Mo$_{3}$Al (No. 223), W substitutional on Mo / RPBE (remark: not checked against measurements) / formation energy relative to that of W's most stable site (extreme Mo-rich limit, where a native defect costs no energy): 0.32 eV / formation energy relative to that of W's most stable site (extreme Al-rich limit, where a native defect costs no energy): 0.00 eV / formation energy relative to that of W's most stable site (chemical potentials midway between their two extremes): 0.00 eV
TlCu4S3 (P4/mmm), r2SCAN structure / PBEsol + Boltzmann transport with a constant mean free path (remark: the same calculation in r2SCAN missed its lab check; so anisotropic that a polycrystal's value can lie far from the mean) / ordinary weak-field Hall coefficient at 295 K (negative if electron-like) (field along a): 6.05 ×10⁻¹⁰ m³/C / ordinary weak-field Hall coefficient at 295 K (negative if electron-like) (field along c): 7.55 ×10⁻¹⁰ m³/C / ordinary weak-field Hall coefficient at 295 K (negative if electron-like) (averaged over directions): 6.55 ×10⁻¹⁰ m³/C
an isolated pair of neutral Sn and Xe atoms, lowest electronic state found, the interaction energy over the bare nuclei's repulsion / scalar-relativistic r2SCAN (remark: not checked against measurements) / screening function (1.4 Å apart): 0.00241 / screening function (1.5 Å apart): 0.00183 / screening function (1.6 Å apart): 0.00138 / screening function (1.8 Å apart): 0.000781 / screening function (2 Å apart): 0.000427 / screening function (2.2 Å apart): 0.000224
Si$_{2}$N$_{2}$O (No. 36), C substitutional on N adjacent to the H interstitial, charge -1, spin 1/2, about C1 symmetry, nucleus: Si with 1 O at 1.64 Å, 3 N at 1.74 to 1.84 Å and 1 H at 1.80 Å, 1.8 Å from the atom with the most spin / r2SCAN on HSE06 geometries (remark: this charge is never the stable one; the isotropic part lacks core polarization) / isotropic ²⁹Si hyperfine coupling a: -72.9 MHz / axial ²⁹Si hyperfine coupling b (A∥ = a + 2b): -13.1 MHz
[Ga(C$_{7}$H$_{5}$O$_{2}$)(H$_{2}$O)$_{5}$]2+ (solvent: water), octahedral, singlet, ligand bound by 1 carboxyl O; ligand, in any protonation state: benzoate / ωB97M-V/SMD//B3LYP-D4 with no outer waters / Wiberg bond order from Ga to the ligand's carboxyl O: 0.49 / lowest Wiberg bond order from Ga to water: 0.38 / highest Wiberg bond order from Ga to water: 0.42
amorphous InGaZnO4 of low density (5.24 g/cm³), O atom (neighbours Ga at 1.83 Å (which has 4 O), Zn at 2.02 Å (4 O), In at 2.08 Å (5 O); 2.63 Å from the defect) at interstitial H (charge -1; as H on metal; nearest metals Ga at 1.5 Å, Ga at 2.8 Å, Zn at 3.0 Å, Ga at 3.1 Å and Zn at 3.7 Å) / LAK on r2SCAN geometries (remark: such values missed their lab check; a learned potential made the glass; usually not the lowest form at this charge) / quadrupole coupling C_Q of ¹⁷O: 3.72 MHz / field-gradient asymmetry η: 0.77
SiH$_{4}$ on an initially clean (010) face of NiSi, orthorhombic Pnma cell, shortest axis b, coverage 0.89 per nm², intact / RPBE (remark: the thin slab distorts; the surface is metastable, as it has a lower form; at best metastable, as a reacted form is lower in r2SCAN+rVV10) / shortest bond from adsorbate Si to surface Ni: 2.38 Å
hydroxylated monoclinic HfO$_{2}$($\bar{1}$11) bearing 2.3 μ1-OH, 2.3 bridging OH and 2.3 H$_{2}$O per nm², etch step *Hf + *OH + HF(g) + HF(g) → *Hf-F + HF(g) + H2O(g) (HF turning OH into H2O, with a second HF as the proton's relay), 1.31 nm² cell / ωB97M-V//r2SCAN+rVV10 (remark: not checked against measurements; the product is barely a minimum) / reaction energy (from the separated reactants to the adsorbed products, before desorption): -2.29 eV
parallel-plate capacitor of wurtzite-type Al$_{0.75}$Y$_{0.25}$N(0001) with both Cu(111) plates grounded, 8 cation planes thick, ordered alloy with zigzag chains of the rarer cation, fcc Cu strained to fit the film, abrupt single-domain model / r2SCAN+rVV10 (remark: not checked against measurements) / out-of-plane zero-field polarization of the structure in the film's middle (counted from the layered hexagonal structure): 115.1 μC/cm² / electric displacement field in the film's middle: 115.4 μC/cm² / out-of-plane strain in the film's middle (relative to the bulk at the same in-plane lattice): 0.1 % / mean out-of-plane polar cation-anion offset in the bulk: 0.57 Å
the second transition state in the aqueous cleavage of the Si-O bond of SiF3-OSiH3 (a cluster model of SiO2) by OH⁻, 3 further explicit waters, etchant at 1 mol/L, associative path; at this point: Si-O forms / ωB97M-V/SMD//B3LYP-D4 / Si-O Wiberg bond order (bond to the leaving group): 0.64 / intrinsic atomic orbital charge on the central Si: 1.98 e / intrinsic atomic orbital charge on the leaving O: -1.03 e / Si-O Wiberg bond order (forming bond): 0.09
β-Ga2O3 (C2/m), As on O's site, charge -1, on the O site with 3 Ga at 1.84 to 1.94 Å / r2SCAN / Bader charge of Ga (one atom 2.2 Å from the defect's centre): 1.57 e / Bader charge of Ga (mean over 2 atoms 2.3 Å from the defect's centre): 1.71 e / Bader charge of Ga (mean over 2 atoms 2.7 Å from the defect's centre): 1.87 e / Bader charge of O (mean over 3 atoms 2.8 Å from the defect's centre): -1.30 e / Bader charge of O (one atom 2.9 Å from the defect's centre): -1.31 e / Bader charge of O (one atom 3.0 Å from the defect's centre): -1.31 e
one iridium atom adsorbed on the (211) surface of iridium already carrying 11.0 oxygen atoms per square nanometer, 1.09 nm² cell / rev-vdW-DF2 (remark: the layer rearranges into a higher form than its reference, and a lower one may exist; an adsorbed state may be short-lived; the search may have missed a lower arrangement of the layer) / net Bader charge on the adsorbate: 0.79 e / work function change on adsorption: 0.52 eV / highest harmonic wavenumber of the adsorbate: 216 cm-1
one Mo adatom at the triangular-microfaceted B step of the Pt(111) surface / transition-state theory on RPBE with PBEsol's prefactor (remark: the same calculation in r2SCAN+rVV10 missed its lab check on barriers; the adatom is metastable, as it's lower once it enters or rearranges the surface; the program warned about an electronic state; the prefactor is assumed, and may be tenfold off) / rate per path of descending the step by exchange (25 °C): 4e+08 s⁻¹ / rate per path of descending the step by exchange (100 °C): 2.7e+09 s⁻¹ / rate per path of descending the step by exchange (250 °C): 2.3e+10 s⁻¹ / rate per path of descending the step by exchange (400 °C): 7.8e+10 s⁻¹
electron-impact cracking of WF$_{5}$(NH$_{2}$) gas to WF$_{4}$(NH$_{2}$)⁺ + F + 2e⁻ / r2SCAN-D4//ωB97X-D3(BJ) (remark: not checked against measurements) / thermochemical threshold energy at 0 K: 12.93 eV
H$_{2}$SO$_{4}$-mediated Si–O bond scission in the SiO$_{2}$ model cluster SiF$_{3}$-OSi(OH)$_{3}$ in water, 3 further explicit waters, etchant at 1 mol/L, its parts already together, associative path / PBE0-D3(BJ)/SMD//B3LYP-D4 (remark: this method missed its lab check) / Gibbs energy of the reactant complex relative to the separated reactants (25 °C): 9.1 kJ/mol / Gibbs energy of the first intermediate relative to the separated reactants (adduct, 25 °C): 20.9 kJ/mol / Gibbs energy of the second transition state relative to the separated reactants (Si-O forms, 25 °C): 59.7 kJ/mol / Gibbs energy of the second intermediate relative to the separated reactants (adduct, 25 °C): 50.5 kJ/mol / Gibbs energy of the third intermediate relative to the separated reactants (adduct, 25 °C): 57.5 kJ/mol / Gibbs energy of the fourth transition state relative to the separated reactants (Si-O breaks, 25 °C): 64.1 kJ/mol
tetragonal PbTiO$_{3}$ (No. 99), Mo interstitial / HSE06 (remark: a lower state may be missing; less sure for a partly filled d or f shell; an unsure finite-size correction; the host's gap is unsure; this method missed its lab check) / transition level above valence band (+6/+5): 0.68 eV / transition level below conduction band (+6/+5): 2.46 eV